{"compound": "bare, unpassivated amorphous InGaZnO₄", "system": "surface O atom (bonded to Zn and Ga, and to Si of the adsorbate; 0.5 Å below the adsorbate-free surface's top heavy atom) beside intact adsorbed SiH(NMe2)3, surface coverage 0.86 nm⁻²", "method": "r²SCAN+rVV10", "remark": "one small patch, and a learned potential made the glass; at best metastable, as a reacted form is lower; a bond of the surface opens", "length of the O–Zn bond [Å]": 2.00, "length of the O–Ga bond [Å]": 2.22, "O(surface)-Si(adsorbate) bond distance [Å]": 1.70}